First-principles data

- KS₂Tl [P6̄m2]: HSE06 computed smallest direct gap 2.635 eV
- gallium(III) selenide (Ga₂Se₃) [I4₁md], (001)-plane biaxial strain: +2.4%, cell clamped out of plane: r²SCAN+D3(BJ)-ATM computed smallest direct gap 2.181 eV [measured: unstrained Ga2Se3 (α, sphalerite, F-43m): smallest direct gap 2.1 eV]
- GePd₂SiTi₂ [R3m], (0001) biaxial strain, ε = -1.2%: PBEsol computed smallest direct gap 1.240 eV
- AlAsGaSb [R3m], +1.5% shear, axes [112̄0] and [0001]: PBEsol0 computed smallest direct gap 1.108 eV, E_strained − E_unstrained 0.620 meV atom⁻¹, σ_shear 0.524 GPa